Al3 Ga3 N4 P2 [Amm2, no. 38] / PBE+D3(BJ) / calculated band-gap energy: 0.0 eV